Fr2RbBiH2F4 in I4/mmm | HSE06 | theoretical bandgap: 3.10 eV
B2NP in I-42d, at 3 GPa | LMBJ | theoretical bandgap: 3.22 eV
InBN2 in P-4m2, +1.5% uniaxial strain along [001] | MS2 | theoretical bandgap: 0.75 eV
6H-carborundum in P63mc, +0.8% biaxial strain in the (0001) plane | GW (G0W0 from HSE06) | theoretical bandgap: 3.13 eV; vs lab value: unstrained SiC (6H, P63mc): band gap = 2.9 eV
InBNAs in R3m | r2SCAN | theoretical bandgap: 0.00 eV
zinc-blende strontia in F-43m | r2SCANh | theoretical bandgap: 3.62 eV; vs lab value: SrO (Fm-3m): band gap = 5.8 eV
ordered Y2S2.5Te0.5 in C2/m, on the lattice of Bi4S5Te | HSE06 | theoretical bandgap: 1.32 eV
RhPt3 intermetallic in Pmmm | HSE06 | theoretical bandgap: 0.00 eV
ordered Zn0.25Mg0.75S0.75Se0.25 in R3m | r2SCAN | theoretical bandgap: 2.81 eV
ordered AlP0.5As0.5 in R3m, +2.25% biaxial strain in the (0001) plane, other dimensions held | RS-DDH | theoretical bandgap: 2.10 eV
BaHOBr in P3m1 | HSE06 | theoretical bandgap: 5.39 eV
iridium dioxide in P42/mnm, -2% uniaxial strain along [110] | SCAN | theoretical bandgap: 0.00 eV; vs lab value: unstrained IrO2 (rutile, P42/mnm): band gap = 0 eV (metallic, no gap)
hafnium disilicide in P6222 | r2SCAN+SOC | theoretical bandgap: 0.00 eV; vs lab value: HfSi2 (Cmcm): band gap = 0 eV (metallic, no gap)
LiLa2AuO2Se2 in P-4m2, +2.4% biaxial strain in the (001) plane, other dimensions held | HSE06 | theoretical bandgap: 2.01 eV
body-centered cubic metallic lithium, +1.2% uniaxial strain along [001] | r2SCAN | theoretical bandgap: 0.00 eV; vs lab value: unstrained Li (bcc, Im-3m): band gap = 0 eV (a metal, no gap)
molybdenum titanium nitride (MoTi5N6) in P4/mmm | r2SCAN | theoretical bandgap: 0.00 eV